Zn2CaP2 (P-3m1) (+1% biaxial strain in the (0001) plane) was studied in PBEsol0, where its computed lowest direct bandgap equals 2.223 eV.

Within GGA-PBEsol, Au6GaAlCl12 (R-3m) is found to have a mean atomic volume of 22.8 A^3/atom.

ordered Ga0.75Al0.25N (Cm) (+1.2% uniaxial strain along [001]) was studied in PET-OMAD-S (machine-learned potential), where its mean atomic volume equals 11.2 A^3/atom.

MnCdTe2 (Cm) (+1.5% shear strain between [100] and [010]) was studied in rSCAN, where its largest local magnetic moment (spin contribution) equals 4.213 μB.